| compound | space group | case | functional | remark | result |
|---|---|---|---|---|---|
| rhombohedral Cu3Ir3S8 | #166 | - | r²SCAN | - | bulk modulus 115 GPa |
| orthorhombic CsYMgSe3 | #63 | (010) slab | band alignment in G0W0 (on r2SCAN's bands) | about 0.3 eV less on a face of like energy | G0W0 ionization potential of the most stable surface 4.78 eV; G0W0 electron affinity 0.57 eV |
| Ru2VGa | Fm-3m | - | r²SCAN | - | rigidity modulus 131 GPa; elastic modulus 337 GPa |
| orthorhombic Cs3SbSe4 | #62 | (010) slab | r2SCAN+rVV10 | - | semilocal IP 4.19 eV; semi-local DFT electron affinity (EA) 2.15 eV |
| triclinic Ba24HgHf5O34(O2) | #1 | (110) slab | r²SCAN | - | surface energy per unit area 0.63 J m-2 |
| monoclinic Ni4Sn3 | #6 | neutral nickel vacancy, μ_Ni at the Ni-rich limit | r²SCAN | - | formation enthalpy 0.03 eV |
| cubic Lu3BiO6 | #206 | - | r²SCAN | - | rigidity modulus 63 GPa; elastic modulus 167 GPa |
| orthorhombic ZnInAsSe3 | #31 | (011) slab | r2SCAN+rVV10 | may be polar | surface energy per unit area 0.33 J m-2 |
| hexagonal Ni4Cu7Zn | #173 | - | r²SCAN | - | V/N 11.2 Å^3/atom |
| tetragonal KNaSr3Ir8Si8 | #107 | - | r2SCAN+rVV10 | - | rigidity modulus 54 GPa; elastic modulus 131 GPa |
| tetragonal La3Si6N11 | #100 | - | r²SCAN | - | r2SCAN electronic dielectric constant 5.12 |
| hexagonal LiCaAs | #186 | - | HSE | - | calculated direct gap E_g^dir 1.58 eV; bandgap calculated with spin–orbit coupling (SOC) 1.54 eV |